Q: What does r2SCAN-D4//ωB97X-D3(BJ) give for the gas-phase dissociation Hf(NMe2)3(OiPr) → Hf(NMe2)2(OiPr) + NMe2 (remark: not checked against measurements)?
A: The 0 K bond dissociation energy is 3.82 eV.

Task: estimate the r2SCAN-D4//ωB97X-D3(BJ) result for the ionizing electron–Al(CF3)Cl2 collision producing AlCl2 + CF3⁺ + 2e in the gas phase (remark: not checked against measurements).
Answer: thermochemical onset at 0 K 12.10 eV

Task: estimate the r2SCAN result for a free-standing (110) slab, 1.17 nm thick, of cubic columbium [Im-3m, no. 229] (thickness of 5 atomic planes) (remark: this method missed its lab check on elements' work functions).
Answer: work function 4.59 eV

Q: What does a collision-limit estimate on CCSD(T)//PBE0-D3(BJ) give for the gas-phase reaction Si(OH)(OMe)3 → Si(OMe)3 + OH (remark: not checked against measurements)?
A: The log10 of an upper bound on the high-pressure rate constant in s⁻¹ at 200 °C is -45.5, the log10 of an upper bound on the high-pressure rate constant in s⁻¹ at 300 °C is -34.4 and the log10 of an upper bound on the high-pressure rate constant in s⁻¹ at 400 °C is -26.6.

Q: What does r2SCAN+rVV10//rev-vdW-DF2 give for the formation of SiOC(CH3)(CHC(CH3)(O))* and CH3* from Si(CH3)(OC(CH3)(CHC(CH3)(O)))* on the (0001) surface of ruthenium (remark: not checked against measurements)?
A: The reaction energy with each species adsorbed separately is 0.35 eV.

Task: estimate the r2SCAN result for wurtzite GaN with Zn on 4.17% of the cation sites and Nb on 2.08% of the cation sites (stress-free, one quasi-random Ga45Zn2NbN48 cell) (remark: not checked against measurements).
Answer: a 3.194 Å and lattice parameter c 5.193 Å

Task: estimate the r2SCAN+rVV10 result for Ca and V co-doped wurtzite AlN (16.7% and 8.33% of cation sites, respectively) (no applied stress, one SQS realization with cell contents Al36Ca8V4N48) (remark: this method missed its lab check).
Answer: optical dielectric constant normal to the c-axis 5.17 and εzz^∞ (z ∥ c) 5.31

Q: What does r2SCAN+rVV10 give for bis(cyclopentadienyl)dimethylhafnium adsorbed on bare Cu(111) (0.88 nm² cell)?
A: The non-dissociative adsorption energy (negative if bound) is -0.93 eV.

Q: What does r2SCAN give for an O atom (bonded to 1 Ga and 3 Zn; 2.87 Å from the defect) at an O vacancy holding two H (charge 0; as two H on metals; the missing O was bonded to 2 Ga and 1 Zn; nearest metals Ga at 1.7 Å, Zn at 1.9 Å, Ga at 2.9 Å, Zn at 3.4 Å and Zn at 3.6 Å) in gallium zinc oxide (amorphous, 1 Ga per 5 Zn) (remark: such values missed their lab check; a learned potential made the glass; includes a lasting rearrangement of the glass)?
A: The ¹⁷O quadrupole coupling C_Q (eQV_zz/h) is 1.69 MHz and the asymmetry parameter of the nuclear quadrupole interaction is 0.87.

Task: estimate the r2SCAN+rVV10 on rev-vdW-DF2 geometries result for an ordered monolayer of the thiol C2H6S (R-SH → RS* + ½ H2, R = ethyl) on adsorbate-free Mo(110) surface (packing density 4.09 molecules/nm², 2 per supercell) (remark: not checked against measurements).
Answer: ΔE_rxn per molecule (vs uncoated surface + gas, negative if favourable) -2.75 eV and bare-surface work function Φ0 4.77 eV

Q: What does r2SCAN give for a V_O–N complex near the a-Al2O3/bixbyite In2O3(001) interface (at a depth of 7.3 Å from interface 1 in bixbyite In2O3) (remark: one site in one model; shallow levels aren't counted; includes a wider rearrangement of the stack)?
A: The most stable charge state for EF at the bixbyite In2O3 VBM is 3 e and the charge state of lowest formation energy with EF at the CBM of In2O3 in the bixbyite structure is -1 e.

Q: What does r2SCAN-D4//ωB97X-D3(BJ) give for the gas-phase dissociative ionization e⁻ + InMe2(GeH3) → InMe(GeH3) + CH3⁺ + 2 e⁻ (remark: not checked against measurements)?
A: The thermochemical onset at 0 K is 12.54 eV.

Q: What does harmonic transition-state theory on rev-vdW-DF2 give for the reaction CH3C(CH2)N* → CH2C(CH2)N* + H* on Ni/Si-terminated NiSi(111) (remark: this method missed its lab check on barriers; the surface itself rearranges)?
A: The base-10 logarithm of the per-site reverse rate constant in s⁻¹ at 300 °C and unit coverages is 1.4.

Task: estimate the HSE06 result for the complex formed by N substituting for O and Mg substituting for Si in α-quartz silicon(IV) oxide (charge -1, spin 1, about C1 symmetry, nucleus: O with 1 Si at 1.56 Å and 1 Mg at 1.86 Å, 2.85 Å from the atom with the most spin).
Answer: ¹⁷O HFC principal value Aii (lowest in magnitude) -4.45 MHz, principal component of A(¹⁷O) with the second-largest magnitude -4.77 MHz, principal component of A(¹⁷O) with the largest absolute value -14.7 MHz and core-polarisation term of the isotropic ¹⁷O HFCC 2.64 MHz

Q: What does PBEsol on HSE06 geometries give for the complex formed by the Zn vacancy and Sn substituting for Ga in monoclinic indium gallium zinc oxide [P2/m, no. 10] (Ga and Zn ordered in rows, charge 0, spin 1/2, about C1 symmetry, nucleus: O with 1 Zn at 2.01 Å and 3 In at 2.14 to 2.18 Å, 2.72 Å from the atom with the most spin) (remark: this charge is never the stable one)?
A: The ¹⁷O isotropic hyperfine coupling constant is 1.00 MHz, the ¹⁷O dipolar hyperfine coupling T (A∥ = a_iso + 2T) is -11.5 MHz and the spin density integrated over the atom's Voronoi cell is 0.069 electrons.

Task: estimate the RPBE//r2SCAN+rVV10 result for the reaction Si-H* + AlMe3 → Si-AlMe2* + CH4 (ligand exchange on a hydrogen-ended surface) on hydrogen-terminated (100) surface of Si0.5Ge0.5 (2×1 reconstruction, one H per dimer atom) (1.22 nm² surface cell) (remark: not checked against measurements; one random arrangement of the alloy).
Answer: ΔE‡ (from the adsorbed state) 0.95 eV, TS energy vs. separated reactants 1.19 eV, ΔE‡_rev (adsorbed products) 1.42 eV and overall reaction barrier, maximum energy rise from any state to a subsequent state, including product desorption 1.19 eV

Task: estimate the LDA result for polar orthorhombic (Pca21) ZrO2 with Si on 6.25% of the cation sites, with the dopants filling adjacent cation planes in turn, normal to the polar phase's b axis (stress-free, Zr30Si2O64 cell, single domain, axis 1 the long one and 3 along the polarization as counted from fluorite) (remark: not checked against measurements).
Answer: piezoelectric stress constant e33 -2.51 C m⁻², piezoelectric stress constant e31 -1.41 C m⁻², piezoelectric stress constant e32 -1.95 C m⁻², piezoelectric stress constant e15 -0.14 C m⁻² and piezoelectric stress constant e24 0.95 C m⁻²

Task: estimate the scalar-relativistic CCSD(T) result for the isolated neutral Ni–Sn diatomic system (b = 0 trajectory on the lowest electronic state found, as a function of relative translational energy) (remark: not checked against measurements).
Answer: r_min at 1 eV 1.809 Å, r_min at 3 eV 1.724 Å, r_min at 10 eV 1.560 Å, r_min at 100 eV 1.097 Å and r_min at 300 eV 0.860 Å

Task: estimate the PBEsol result for an ordered alloy with Sn substituting for 1 of 16 Si atoms in elemental silicon [Fd-3m, no. 227] (F-43m Si15Sn cell, zero net charge, (111)[11-2] shear deformation with all other strains free to relax) (remark: not checked against measurements; earlier instabilities weren't tested).
Answer: ideal shear strength (ISS) taken as the first peak in true stress 5.93 GPa, engineering shear strain at peak shear stress 28 % and relative change in ideal shear strength τ_max vs. the pure host -11.5 %

Task: estimate the optB88-vdW//rev-vdW-DF2 result for the reaction Ti(CH3CH(CH3)O)2* → Ti(CH3CH(CH3)O)* + CH3CH(CH3)O* on N/Ti-terminated TiN(100) (remark: this method puts whole depositions too far uphill).
Answer: reaction energy with each species adsorbed separately 1.84 eV

Q: What does r2SCAN give for slip by [100] on (010) in TiSi [Pnma] (between atomic planes 1.82 Å apart, axes b < c < a) (remark: not checked against measurements; this method probably overstates the magnetism)?
A: The unstable stacking fault energy γ_usf with relaxation only normal to the slip plane is 2349 mJ/m², the position of the unstable stacking fault as a fraction of the slip vector (normal relaxation only) is 0.28 and the maximum restoring stress, relaxation along the plane normal only is 24.64 GPa.

Q: What does r2SCAN+rVV10 give for tetragonal (P42/nmc) Hf0.25Zr0.75O2 with Ce on 3.12% of the cation sites (stress-free, one quasi-random Zr24Hf7CeO64 cell) (remark: not checked against measurements)?
A: The polycrystalline bulk modulus in the Hill approximation is 196 GPa and the shear modulus G (VRH) is 76 GPa.

Q: What does HSE06 give for wurtzite GaN with Hf on 12.5% of the cation sites and compensating vacancies on 4.17% of the cation sites (stress-free, one quasi-random Ga40Hf6N48 cell) (remark: this method missed its lab check)?
A: The theoretical Eg (counting any defect levels) is 2.8 eV.

Q: What does r2SCAN give for AlN (wurtzite), La content 8.33% of cation sites (no applied stress, one SQS realization with cell contents Al44La4N48) (remark: the same calculation in r2SCAN+rVV10 missed its lab check)?
A: The optical dielectric constant normal to the c-axis is 4.65 and the εzz^∞ (z ∥ c) is 4.80.

Q: What does ωB97X-D3(BJ) give for the gas-phase SiH2Cl2 + AlH3 ligand-exchange product complex before dissociation into SiH3Cl and AlH2Cl (multiplicity: singlet)?
A: The silicon–chlorine distance for the bond that the reaction cleaves is 3.39 Å, the Si-Cl Mayer bond order (bond broken by the reaction) is 0.05, the aluminum–hydrogen distance for the bond that the reaction cleaves is 3.29 Å, the Al-H Mayer bond order (bond broken by the reaction) is 0.00, the r(Si–H) for the bond made in the reaction is 1.47 Å and the Si-H Mayer bond order (bond formed by the reaction) is 0.96.

Task: estimate the r2SCAN ΔSCF on r2SCAN+rVV10 geometries result for a C atom (in C2H6N; bonded to 3 H and N; one of 2 alike) of reacted SiMe2(NMe2)2 (split into C4H12NSi (on Al and O) and C2H6N (on Al)) on Al2O3(0001) (α phase, clean surface) (surface concentration Γ = 0.73 nm⁻²) (remark: not checked against measurements; other products may be lower).
Answer: ΔEb(C 1s) vs. C bound to 3 H and one N in gaseous (CH3)2Si[N(CH3)2]2 -1.13 eV, initial-state component of the C 1s chemical shift with respect to C with one N and 3 H neighbours in bis(dimethylamino)dimethylsilane vapour -0.28 eV and final-state screening contribution to the C 1s core-level shift vs C bound to 3 H and one N in gaseous bis(dimethylamino)dimethylsilane -0.85 eV

Q: What does rev-vdW-DF2//r2SCAN+rVV10 give for the reaction Hf(C2H5)3* + F* → Hf vacancy + HfF(C2H5)3(g) at a top Hf atom (originally bonded to 5 F and 1 O) on amorphous HfO2 with 6.7 F per nm² (1.19 nm² cell) (remark: not checked against measurements; one patch of a glass that a learned potential made; the surface is metastable, as it has a lower form)?
A: The etch product desorption energy is 2.99 eV.

Q: What does HSE06 give for the P vacancy in gallium monophosphide (charge -2, spin 1/2, about C2 symmetry, nucleus: Ga with 3 P at 2.39 to 2.58 Å and 1 Ga at 2.73 Å, 3.25 Å from the atom with the most spin, mean of 2 alike) (remark: this charge is never the stable one; rough, as it's sensitive to the k-mesh; the isotropic part lacks core polarization)?
A: The smallest-magnitude principal value of the ⁶⁹Ga hyperfine tensor is 347 MHz, the intermediate-magnitude principal value of the ⁶⁹Ga hyperfine tensor is 349 MHz and the largest-magnitude principal value of the ⁶⁹Ga hyperfine tensor is 381 MHz.

Q: What does PBEsol give for Ca-doped rutile TiO2 with 1 Ca replacing Ti and 2 interstitial H per 8 formula units (lowest in energy of the arrangements tried, relaxed to σij = 0, Cm space group) (remark: not checked against measurements)?
A: The frequency of the lowest optical mode at Γ in the 26-atom cell without LO-TO splitting is 82 cm^-1 and the frequency of the highest zone-center optical mode (26 atoms per cell, no LO/TO splitting) is 3222 cm^-1.

Q: What does r2SCAN give for the CsCl-type NiAl(110) / C11b MoSi2(110) junction (listed bottom to top, common cell with 8:5 surface unit cells, peak strain 1.7%, successive crystals' close-packed directions rotated 24°) (remark: an idealized interface)?
A: The interlayer spacing (between the lower NiAl and the upper MoSi2) is 2.19 Å, the d_min(Al–Si) between the lower NiAl and the upper MoSi2 is 2.66 Å, the d_min(Al–Mo) between the lower NiAl and the upper MoSi2 is 2.54 Å, the d_min(Ni–Si) between the lower NiAl and the upper MoSi2 is 2.26 Å and the d_min(Ni–Mo) between the lower NiAl and the upper MoSi2 is 2.96 Å.

Task: estimate the transition-state theory with Eckart tunneling on ωB97M-V//ωB97X-D3(BJ) result for the gas-phase reaction Mo(CO)5 + SiF(OH)(OSiH3)2 → MoH(OSiF(OSiH3)2)(CO)5 (second reactant: a molecular model of a silanol beside a fluoride; surface modeled: silica) (remark: not checked against measurements).
Answer: log10 of the high-pressure-limit rate constant (cm³ molecule⁻¹ s⁻¹) at 100 °C -25.3, log10 of the high-pressure-limit rate constant (cm³ molecule⁻¹ s⁻¹) at 200 °C -23.6, log10 of the high-pressure-limit rate constant (cm³ molecule⁻¹ s⁻¹) at 300 °C -22.3 and log10 of the high-pressure-limit rate constant (cm³ molecule⁻¹ s⁻¹) at 400 °C -21.5

Q: What does LAK on r2SCAN geometries give for an In atom (with a share of the trapped electrons; neighbours O at 2.09, 2.25 and 2.32 Å; H at 2.21 Å; nearest metal In at 2.88 Å; 1.92 Å from the defect) at an O vacancy holding one H (charge -1; as H on metal; the missing O was bonded to 3 In; nearest metals In at 1.9 Å, In at 2.2 Å, In at 2.4 Å, In at 2.5 Å and Ga at 3.6 Å) in amorphous multicomponent oxide with In, Ga and Zn cations in a mole ratio of 5:1:6 (remark: such values missed their lab check, which had only other elements; a learned potential made the glass; it may ionize in a larger cell; metals trap two of the electrons, and in HSE06 such forms are almost never as stable as charge +1; includes a lasting rearrangement of the glass)?
A: The ¹¹⁵In nuclear quadrupole coupling constant (C_Q) is -382 MHz and the asymmetry parameter of the nuclear quadrupole interaction is 0.50.